Computed values

compound; system; method; remark; IAO atomic charge of fluorine in the electronic ground state [e]
non-crystalline Al2O3 layer over a non-crystalline In3GaZn2O8 underlayer; "added F atom (bonded to 1 Al at 1.83 Å and 1 Ga at 1.95 Å with an angle of 133°; 0.7 Å into the amorphous In3GaZn2O8 from the interface) at an O vacancy with added 2 F (charge 0; 0.7 Å into the amorphous In3GaZn2O8 from the interface) in a stack"; hybrid DFT (HSE06); one small model of the interface; -0.50
non-crystalline HfO2 layer over a non-crystalline InGa3Zn2O8 underlayer; "added F atom (bonded to 3 Hf at 2.20 to 2.31 Å; 2.1 Å into the amorphous HfO2 from the interface) at an O vacancy with added 2 F (charge +2; 1.5 Å into the amorphous HfO2 from the interface) in a stack"; hybrid DFT (HSE06); "one small model of the interface; includes a wider rearrangement of the stack"; -0.50
GeO2/Ge(001) (model 2); "added F atom (bonded to 1 Ge at 1.73 Å; 2.5 Å into the amorphous GeO2 from the interface) at a Ge dangling bond (backed by two O and one Ge) with added F (charge 0; 1.7 Å into the amorphous GeO2 from the interface) in a stack"; hybrid DFT (HSE06); one small model of the interface; -0.51